First-principles data

Formula, System, Method, Remark, Result
a-HfO₂ (6.7 OH/nm²), "reaction [C2H3O2]* + Ru(EtCp)2 → EtCp* + [C2H3O2]Ru(EtCp)* (Ru(EtCp)2 = bis(ethylcyclopentadienyl)ruthenium) at a full inhibitor layer of acetic acid (bound by AcOH + OH* → C2H3O2* + H2O; 6.7 per nm²), less one molecule per cell,, 1.19 nm² cell", optB88-vdW//r2SCAN+rVV10, "not checked against measurements; from a constrained structure, not a true saddle; one patch of a glass that a learned potential made", transition-state energy (relative to the separated reactants) 3.55 eV; activation barrier (from the adsorbed state) 4.41 eV
a-SiO₂ (4.1 OH/nm²), "reaction [C2H3O2]* + Ru(EtCp)(dmpd) → dmpd* + [C2H3O2]Ru(EtCp) (Ru(EtCp)(dmpd) = (2,4-dimethylpentadienyl)(ethylcyclopentadienyl)ruthenium) at a full inhibitor layer of acetic acid (bound by AcOH + OH* → C2H3O2* + H2O; 3.4 per nm²), less one molecule per cell,, 1.45 nm² cell", HSE06-D3(BJ)//r2SCAN+rVV10, "not checked against measurements; a higher saddle may lie on the way; from a constrained structure, not a true saddle; one patch of a glass that a learned potential made; the slab has a lower form", transition-state energy (relative to the separated reactants) 3.68 eV; activation barrier (from the adsorbed state) 4.54 eV
clean tungsten (110) surface, "reaction MoOF4 → MoF4* + O*, 1.13 nm² cell", optB88-vdW//r2SCAN+rVV10, r2SCAN+rVV10 missed its lab check on barriers; a higher saddle may lie on the way, transition-state energy (relative to the separated reactants) -3.64 eV; largest barrier from a minimum on the path itself 0.11 eV
Si₃₂C₁₆O₄₈H₃₂ model of organosilicate glass (SiCOH) in which one bridge in four is CH₂, "reaction Si-C + NH3 → Si-NH2 + H-C of one molecule with one Si-C bond, at one 1.87 Å bond picked as typical, with the attacked Si bonded to 2 O and 2 C, and the leaving C to 2 H and 2 Si at angles of 108°, 108° and 120° to the bond", r2SCAN on r2SCAN+rVV10 geometries, "barely checked against measurements; the glass is a bond-switching model; probably about 0.2 eV too low, to judge by coupled cluster on molecules", transition-state energy (relative to the free gas and the empty glass) 2.57 eV; activation barrier (from the molecule's lowest state beside the bond) 2.63 eV
clean TiSi₂(001) with the C54 structure, "reaction Ru(cymene)(chd) → Ru(cymene)* + chd* (with further changes of bonds; Ru(cymene)(chd) = (1,3-cyclohexadiene)(p-cymene)ruthenium), 1.57 nm² cell", rev-vdW-DF2//r2SCAN+rVV10, r2SCAN+rVV10 missed its lab check on barriers; a higher saddle may lie on the way; the slab has a lower form, transition-state energy (relative to the separated reactants) -2.14 eV
"amorphous Si2N2O with 1.7 NH2, 3.4 OH and 3.4 NH per nm²", "reaction O-H* + RuO4 → O-RuO3(OH)*, 1.18 nm² cell", HSE06-D3(BJ)//r2SCAN+rVV10, r2SCAN+rVV10 missed its lab check on barriers; its edge-sharing tetrahedra may be unusually reactive; its electronic state is in doubt; one patch of a glass that a learned potential made; the slab has a lower form, transition-state energy (relative to the separated reactants) 0.82 eV
"Co native oxide surface model: wurtzite CoO(0001), 5.7 OH/nm², all bridging", "reaction HfCl4 → HfCl3* + Cl* at a full inhibitor layer of butanethiol (bound by BuSH + OH* → C4H9S* + H2O; 5.7 per nm²), 1.40 nm² cell", r2SCAN+rVV10, "not checked against measurements; a structure isn't fully relaxed; from a constrained structure, not a true saddle", "transition-state energy (relative to the separated reactants) 2.78 eV; activation barrier (from the adsorbed state) 3.10 eV; shift of the transition-state energy by the inhibitor (inhibited less uninhibited surface, each at its best site) 5.54 eV"
"hydroxylated α-Al2O3(0001), with 15.3 bridging OH per nm²", "reaction O-H* + HfI4 → O-HfI3* + HI (first ligand exchange), 1.37 nm² cell", HSE06-D3(BJ)//r2SCAN+rVV10, r2SCAN+rVV10 missed its lab check on barriers; a lower path may exist, transition-state energy (relative to the separated reactants) -1.63 eV; reverse barrier (from the adsorbed products) 0.83 eV
amorphous Si3N4 with 4.3 NH2 and 4.3 NH per nm², "reaction N-H* + Hf(MeCp)2Me(OMe) → N-Hf(MeCp)2(OMe)* + CH4 (Hf(MeCp)2Me(OMe) = methoxo(methyl)bis(methylcyclopentadienyl)hafnium) at a full inhibitor layer of acetic acid (bound by AcOH + NH2* → C2H3O2* + NH3; 4.3 per nm²), 1.16 nm² cell", ωB97M-V//r2SCAN+rVV10, not checked against measurements; a spectator ligand has slipped on or left its metal; its edge-sharing tetrahedra may be unusually reactive; one patch of a glass that a learned potential made; the slab has a lower form, "transition-state energy (relative to the separated reactants) 1.79 eV; activation barrier (from the adsorbed state) 2.77 eV; shift of the transition-state energy by the inhibitor (inhibited less uninhibited surface, each at its best site) 1.82 eV; reaction energy (from the separated reactants to the adsorbed products) 0.39 eV; reaction energy (from the separated reactants to the separated products) -0.40 eV"
clean copper (111) surface, "reaction Hf(OtBu)4 → C16H35HfO4* + H* (by C-H scission; Hf(OtBu)4 = tetrakis(tert-butoxo)hafnium) at a full inhibitor layer of butanethiol (bound by BuSH → C4H9S* + ½ H2; 6.1 per nm²), 1.48 nm² cell", optB88-vdW//r2SCAN+rVV10, "not checked against measurements; a surface atom is drawn up, over an unknown barrier; from a constrained structure, not a true saddle", "transition-state energy (relative to the separated reactants) 3.18 eV; activation barrier (from the adsorbed state) 4.08 eV; shift of the transition-state energy by the inhibitor (inhibited less uninhibited surface, each at its best site) 3.03 eV"
clean TiN (100) facet, "reaction Ru(dmbd)(CO)3 → Ru(dmbd)(CO)2* + CO* (Ru(dmbd)(CO)3 = tricarbonyl(2,3-dimethylbutadiene)ruthenium) at a full inhibitor layer of ethanol (bound by EtOH → C2H5O* + ½ H2; 6.7 per nm²), less one molecule per cell,, 1.78 nm² cell", rev-vdW-DF2//r2SCAN+rVV10, not checked against measurements, "transition-state energy (relative to the separated reactants) 1.63 eV; shift of the transition-state energy by the inhibitor (inhibited less uninhibited surface, each at its best site) 2.19 eV; reaction energy (from the separated reactants to the adsorbed products) 0.46 eV"
clean ruthenium (0001) surface, "reaction Hf(NMe2)4 → Hf(NMe2)3* + NMe2* (Hf(NMe2)4 = tetrakis(dimethylamido)hafnium) at a full inhibitor layer of butylamine (bound by BuNH2 → C4H10N* + ½ H2; 2.5 per nm²), 1.57 nm² cell", r2SCAN+rVV10, "not checked against measurements; from a constrained structure, not a true saddle; the inhibitors move aside, over an unknown barrier", "transition-state energy (relative to the separated reactants) 1.43 eV; activation barrier (from the adsorbed state) 2.43 eV; shift of the transition-state energy by the inhibitor (inhibited less uninhibited surface, each at its best site) 4.63 eV"
amorphous TiO2 with 4.1 OH per nm², "reaction O-H* + Ru(EtCp)2 → O-Ru(EtCp)* + EtCpH (Ru(EtCp)2 = bis(ethylcyclopentadienyl)ruthenium) at a full inhibitor layer of 3-hexyne (bound by hexyne + H* → C6H11*; 2.7 per nm²), 1.46 nm² cell", r2SCAN+rVV10, not checked against measurements; an unconfirmed saddle; one patch of a glass that a learned potential made, "transition-state energy (relative to the separated reactants) 2.66 eV; activation barrier (from the adsorbed state) 3.34 eV; shift of the transition-state energy by the inhibitor (inhibited less uninhibited surface, each at its best site) 2.25 eV"
ZrO₂ with an amorphous structure, "reaction Zr-O + H2O → Zr-OH + H-O of one molecule with one Zr-O bond, at one 2.05 Å bond picked as typical, with the attacked Zr bonded to 6 O, and the leaving O to 3 Zr at angles of 99° and 125° to the bond", r2SCAN+rVV10, "barely checked against measurements; a learned potential made the glass; other bonds change too; probably about 0.2 eV too low, to judge by coupled cluster on molecules; the search is unsure in glasses with a metal; the attacked bond doesn't fully break", transition-state energy (relative to the free gas and the empty glass) 1.78 eV
borophosphosilicate glass with a 3:2:14 molar ratio of boron to phosphorus to silicon (model composition Si₂₈B₆P₄O₇₅), "reaction B-O + HF → B-F + H-O of one molecule with one B-O bond, at one 1.36 Å bond picked for a low transition state, with the attacked B bonded to 3 O, and the leaving O to 1 B and 1 Si at an angle of 139° to the bond", r2SCAN+rVV10, "barely checked against measurements; the glass is a bond-switching model; probably about 0.2 eV too low, to judge by coupled cluster on molecules; the attacked bond doesn't fully break", transition-state energy (relative to the free gas and the empty glass) 0.51 eV; activation barrier (from the molecule's lowest state beside the bond) 1.01 eV
clean cobalt (0001) surface, "reaction CoCp2 → Co(C5H5)* + C5H5* (CoCp2 = bis(cyclopentadienyl)cobalt) at a full inhibitor layer of bis(dimethylamino)dimethylsilane (bound by SiMe2(NMe2)2 → SiC6H17N2* + ½ H2; 0.7 per nm²), 1.47 nm² cell", rev-vdW-DF2//r2SCAN+rVV10, "not checked against measurements; from a constrained structure, not a true saddle; the inhibitors move aside, over an unknown barrier", "transition-state energy (relative to the separated reactants) 0.16 eV; activation barrier (from the adsorbed state) 1.20 eV; shift of the transition-state energy by the inhibitor (inhibited less uninhibited surface, each at its best site) 1.02 eV"